Simulation summary

Formula  Symmetry  Theory  Crystal density [g/cm^3]  Energy above the convex hull of competing phases [meV atom⁻¹]  Cohesive energy [eV atom⁻¹]  N(EF) [per eV per atom]
U₃SiB₄  No. 47  DFT (r2SCAN)  12.63  85  6.18  0.80